DFT results

formula, symmetry, theory, remark, highest phonon wavenumber at q = 0 (without LO–TO splitting) [cm⁻¹]
SnSi5 (tin silicide), No. 42, MACE-MPA-0 (machine-learned potential), without LO-TO splitting, 393
Cs2NiH4 (cesium nickel hydride), No. 139, SevenNet-0 (machine-learned potential), without LO-TO splitting, 1785
W2GaC (tungsten gallium carbide), No. 166, HSE12s, without LO-TO splitting, 695
Nb4V, I4/m, PET-OMat-S (machine-learned potential), without LO-TO splitting, 201
Ni6PtGe4 (nickel platinum germanide), No. 156, PET-OMat-S (machine-learned potential), without LO-TO splitting, 304
Ag4AuSnSb2 (silver gold tin antimonide), No. 115, PET-MAD-S 1.6 (machine-learned potential), without LO-TO splitting, 123
RbAgSiBr6, No. 149, DFT (LDA), without LO-TO splitting, 348
CdHg4S5 (cadmium mercury sulfide), No. 82, DFT-PBEsol, without LO-TO splitting, 283
La3ScPt4 intermetallic, No. 123, DFT-PBEsol, without LO-TO splitting, 232
SrAg2Al2 intermetallic, No. 129, PET-MAD-S 1.6 (machine-learned potential), without LO-TO splitting, 251
YInPbCl6 (yttrium indium lead chloride), No. 149, SevenNet-0 (machine-learned potential), without LO-TO splitting, 235
MnGe4S5, No. 79, DFT-PBEsol, not the ground state; without LO-TO splitting, 228